Compound, Space group, Method, Result
CoO6P2, "C2/c, monoclinic", PBEsol+DMFT at 600 K with no U on the anions, "photon energy at which an insulator's DMFT absorption coefficient reaches 5 μm⁻¹ 6.2 eV; optical absorption coefficient α at λ = 633 nm (DMFT) 0.0 per μm; DMFT reflectance at 633 nm 7 %; PM-state gap in the DMFT optical-response calculation 4.3 eV; α_sol (200 nm insulator film, DMFT) 0.00 %"
Ni9O10Zn, "P-1, triclinic", r2SCAN+DMFT at 600 K with no U on the anions, photon energy at which an insulator's DMFT absorption coefficient reaches 5 μm⁻¹ 4.3 eV; solar-weighted absorptance of a 200 nm layer from dynamical mean-field theory 0.5 %; optical absorption coefficient α at λ = 633 nm (DMFT) 0.0 per μm; DMFT reflectance at 633 nm 12 %; PM-state gap in the DMFT optical-response calculation 2.8 eV